DFT results

Compound, Symmetry, System, Method, Remark, Result
SiO2(101) surface (α-cristobalite) bearing 4.9 OH/nm² as single silanols, -, "reaction O-H* + SiMe3(OEt) → O-SiMe3* + EtOH (first ligand exchange), 1.63 nm² supercell", ωB97M-V//r²SCAN+rVV10, not checked against measurements, "adsorption energy of the reactant before it reacts (negative values mean binding) -0.87 eV; E(separated products) − E(separated reactants) -0.47 eV; ΔE_rxn from the separated reactants to the adsorbed products, prior to desorption -1.33 eV; desorption energy of the gas-phase product 0.86 eV"
a-InGaZnO4 cooled at a rate of 270 × 10¹² K/s, -, "In atom (bonded to 5 O at 2.07 to 2.31 Å), undefected host, quenched structure no. 8", HSE06 on r²SCAN geometries, "such values missed their lab check, which had only other elements; a learned potential made the glass", ¹¹⁵In NMR quadrupolar coupling parameter C_Q 200 MHz
monoclinic HfO2, P21/c, "Ir on Hf's site, charge -1, atom: Hf with 7 O at 2.04 to 2.28 Å, 3.6 Å from the defect", r²SCAN, -, net Bader charge on Hf in the ground state 2.64 e; change in Hf Bader charge relative to the perfect crystal -0.01 e